DFT results

## ordered Cd₀.₅Hg₀.₅S₀.₅Se₀.₅ in No. 8, neutral vacancy on the S sublattice (site 4 of 4), relative to the pure elements, supercell of 32 atoms
HSE results
E_f: 2.0 eV

## Pd₃Pt₄Ru in No. 139, neutral vacancy on the Pd sublattice (next to 8 Pt and 4 Ru), relative to the pure elements, supercell of 32 atoms
HSE results
remark: doubtful: it includes the strain energy of another functional's geometry
E_f: 0.9 eV

## Ti₃C₂O in No. 12, neutral vacancy on the Ti sublattice (site 2 of 2), relative to the pure elements, supercell of 36 atoms
GGA-PBEsol results
E_f: 5.2 eV

## NiScLiSi in No. 216, neutral Li antisite on the Si site, relative to the pure elements, supercell of 32 atoms
DFT-LDA results
remark: doubtful: it includes the strain energy of another functional's geometry
E_f: 3.3 eV

## BaB₂SiSe₆ in No. 1, neutral vacancy on the Se sublattice (site 1 of 6), relative to the pure elements, supercell of 30 atoms
GGA-PBEsol results
E_f: 2.0 eV

## SrZnC2N4 in P21/m, neutral Sr vacancy, 32-atom cell, from the pure elements
GGA-PBEsol results
E_f: 7.8 eV

## FeRb₂Se₂O₆ in No. 166, neutral Fe antisite on the Se site, relative to the pure elements, supercell of 44 atoms
r²SCAN results
E_f: -0.8 eV

## CaMnNiP2 in I-4m2, neutral Mn vacancy, 25-atom cell, from the pure elements
r²SCAN results
remark: doubtful: it relaxed to a cell whose proportions differ from the given one's by over 8%
E_f: 0.6 eV

## ordered Cd₀.₈Hg₀.₂S₀.₄Se₀.₆ in No. 1, neutral Hg interstitial, relative to the pure elements, supercell of 30 atoms
HSE results
E_f: 2.3 eV

## Ga₅In₂As₅Sb₂ in No. 8, neutral Ga interstitial, relative to the pure elements, supercell of 42 atoms
r²SCAN results
remark: doubtful
E_f: 2.3 eV

## In2Ga3P5 in C2, neutral P interstitial, 30-atom cell, from the pure elements
r2SCAN+rVV10 results
E_f: 3.3 eV

## MnPt2Cu5 in Pbam, neutral Pt vacancy, 32-atom cell, from the pure elements
BEEF-vdW results
remark: doubtful: it includes the strain energy of another functional's geometry
E_f: 1.7 eV

## AlMo₄W₂Ti in No. 166, neutral W antisite on the Ti site, relative to the pure elements, supercell of 32 atoms
HSE results
remark: doubtful: it includes the strain energy of another functional's geometry
E_f: 0.0 eV

## Ga4N3As in Pm, neutral N vacancy (site 3 of 3), 32-atom cell, from the pure elements
rev-vdW-DF2 results
remark: doubtful: it includes the strain energy of another functional's geometry
E_f: 1.4 eV

## Fe₁₁Ge₅ in No. 221, neutral vacancy on the Fe sublattice (next to 8 Fe), in the germanium-rich limit, using a cell of 32 atoms
r²SCAN results
E_f: 0.5 eV

## PdSrF₆ in No. 148, neutral H interstitial defect, relative to the pure elements, supercell of 32 atoms
GGA-PBEsol results
E_f: -0.8 eV

## AlNiPtLa in No. 160, neutral Ni antisite on the Pt site, relative to the pure elements, supercell of 32 atoms
r²SCAN results
E_f: 1.5 eV

## Pt₉NbZr₂ in No. 123, neutral Nb antisite on the Pt site (site 4 of 4), relative to the pure elements, supercell of 24 atoms
PET-MAD-S 1.6 (machine-learned potential) results
E_f: 0.5 eV

## ZnCo₃Y₂Ge₄ in No. 115, neutral vacancy on the Co sublattice (5-fold site), relative to the pure elements, supercell of 30 atoms
r²SCAN results
E_f: 0.2 eV

## ordered BaAg₂Sn₀.₅Ge₁.₅ in No. 115, neutral Ge interstitial, relative to the pure elements, supercell of 30 atoms
HSE results
remark: doubtful: it includes the strain energy of another functional's geometry
E_f: 1.3 eV

## Hf3Au2Al in Fd-3m, neutral Al vacancy, 24-atom cell, from the pure elements
PET-OMat-S (machine-learned potential) results
E_f: 2.1 eV

## ordered Hf₀.₅Zr₀.₅NbS₄ in No. 12, neutral vacancy on the S sublattice (site 4 of 4), relative to the pure elements, supercell of 24 atoms
rVV10 results
E_f: 3.8 eV

## Ge₅Si₂C₉ in No. 6, neutral vacancy on the C sublattice (site 1 of 9), relative to the pure elements, supercell of 32 atoms
PET-OMAD-S (machine-learned potential) results
E_f: -0.5 eV

## FeTa₄P in No. 124, neutral vacancy on the Fe sublattice, relative to the pure elements, supercell of 24 atoms
HSE results
remark: doubtful: it includes the strain energy of another functional's geometry
E_f: 1.5 eV

## WTiCN in No. 143, neutral vacancy on the Ti sublattice (site 1 of 3), relative to the pure elements, supercell of 36 atoms
MACE-MPA-0 (machine-learned potential) results
E_f: 4.2 eV

## ordered Ga₀.₂₅Al₁.₇₅NP in No. 8, neutral vacancy on the P sublattice (site 4 of 4), relative to the pure elements, supercell of 48 atoms
GGA-PBEsol results
E_f: 1.4 eV

## PtCoGe₂ in No. 11, neutral vacancy on the Ge sublattice (6-fold site), relative to the pure elements, supercell of 32 atoms
MS-B86bl results
remark: doubtful: it includes the strain energy of another functional's geometry
E_f: 3.3 eV

## VNb₂Hf₂C₅ in No. 166, neutral vacancy on the C sublattice (next to 6 Hf), relative to the pure elements, supercell of 40 atoms
r²SCAN results
E_f: 2.1 eV

## Ti3PtO in I4/mcm, neutral Ti vacancy (14-fold site), 40-atom cell, from the pure elements
SevenNet-l3i5 (machine-learned potential) results
E_f: 1.1 eV

## Pt₂YCa in No. 123, neutral vacancy on the Ca sublattice, relative to the pure elements, supercell of 32 atoms
r2SCAN+SOC results
remark: doubtful: it includes the strain energy of another functional's geometry
E_f: 2.8 eV

## InSc₃ in No. 221, neutral vacancy on the In sublattice, in the scandium-rich limit, using a cell of 32 atoms
PET-OMat-S (machine-learned potential) results
E_f: 2.1 eV

## ScGe₂TaO₈ in No. 119, neutral H interstitial defect, relative to the pure elements, supercell of 24 atoms
r²SCAN results
E_f: 1.9 eV